Calculated properties

Pt3Co2 in Cmmm by DFT (r2SCAN) (remark: without LO-TO splitting) => highest phonon wavenumber at q = 0 (without LO–TO splitting) 295 1/cm
CaH2 in Fm-3m, -1% biaxial strain in the (001) plane by r²SCAN0 => calculated VBM–CBM gap 1.93 eV
Zn2SSe in I41/amd by DFT (PBEsol) => average volume per atom 17.1 Å3/atom
Rb2AgNiF6 in Fm-3m, cubic by MS1 => N(E) within ~0.2 eV of EF 0.155 states/eV per atom, DOS spin polarization near EF 100 %, maximum atom-resolved spin moment 1.393 Bohr magnetons
LiBSe2 in I-42d, tetragonal, -0.5% uniaxial strain along [001] by DD-r²SCANH => E_onset (α = 10 μm⁻¹) 5.029 eV, R(589 nm) 17.48 %, index of refraction at 589 nm 2.437, k (589 nm) 0.000, index of refraction at 193 nm 3.121, k (193 nm) 1.585
Ru2Ir9Co in P4/mmm, +2.4% biaxial strain in the (001) plane by DFT (PBEsol) => perpendicular strain ε⊥ along the (001) normal -1.874 %
copper(II) chromate (CuCrO4) in Cmcm, orthorhombic, +1.6% uniaxial strain along [100] by DFT (PBEsol) (remark: doubtful: this method may have relaxed the cell to another structure than the given one) => average volume per atom 11.6 Å3/atom
Co4ZnAl3 in P4/mmm by BEEF-vdW => average volume per atom 11.7 Å3/atom